{"formula": "amorphous InGaZnO4 quenched at 270 K/ps", "case": "Zn atom (bonded to 4 O; 3.28 Å from the defect) at an O vacancy (charge +2; the missing O was bonded to 3 In and 1 Zn; nearest metals In at 1.8 Å, Zn at 2.2 Å, In at 2.4 Å, In at 2.6 Å and Zn at 3.3 Å)", "xc": "LAK on r2SCAN geometries", "remark": "such values missed their lab check; a learned potential made the glass; includes a lasting rearrangement of the glass", "quadrupole coupling C_Q of ⁶⁷Zn [MHz]": 16.5}